DFT results

Formula, Space group, Theory, Average volume per atom [Å^3/atom]
cubic Ga₄PN₃, P4̄3m, PBE, 14